First-principles data

GGA-PBEsol predicts that the (100) facet of Nb$_{7}$Mo intermetallic in I4/mmm, tetragonal (9.2 Å film) has a D(E) averaged from about 0.2 eV below to about 0.2 eV above E$_{F}$ of 1.151 states/eV per atom.
MACE-MPA-0 (machine-learned potential) gives a neutral Ta vacancy (site 1 of 2) in HfTaNbC3 in P3m1 (48-atom cell, from the pure elements) a ΔE$_{f}$ of 5.35 eV.